Computed values

According to r²SCAN, Li₂Mg₂PdAuGa₂ (P-4m2) has a bare Drude plasma energy of 7.25 eV, a minimum unscreened plasma energy over polarizations of 7.02 eV, a first (lowest) plasmon energy of 2.44 eV, an optical transparency window width ΔE above the plasmon of 0.00 eV, a plasmonic figure of merit −ε′/ε″ at 633 nm of 3.8 and a solar energy absorption of an opaque layer of 24 %.
At the r²SCAN level, Mg14ZnSn (Amm2) shows a bare Drude plasma energy of 5.56 eV, a minimum unscreened plasma energy over polarizations of 5.42 eV, a first (lowest) plasmon energy of 11.36 eV, a plasmonic figure of merit −ε′/ε″ at 633 nm of 2.4, a solar energy absorption of an opaque layer of 12 % and a light transmittance τ_v of a 10 nm layer of 20 %.
According to r²SCAN, Sr₃Rh₇Sn₂ (R-3m) has a bare Drude plasma energy of 2.43 eV, a first (lowest) plasmon energy of 10.66 eV, a plasmonic figure of merit −ε′/ε″ at 633 nm of 0.43, a solar energy absorption of an opaque layer of 38 %, a light transmittance τ_v of a 10 nm layer of 26 % and a hyperbolic window width of 0.00 eV.
At the r²SCAN level, Na₃Hg₂ (P4₂/mnm) shows a bare Drude plasma energy of 4.05 eV, a minimum unscreened plasma energy over polarizations of 3.31 eV, a first (lowest) plasmon energy of 7.25 eV, a plasmonic figure of merit −ε′/ε″ at 633 nm of 2.9, a solar energy absorption of an opaque layer of 22 % and a light transmittance τ_v of a 10 nm layer of 62 %.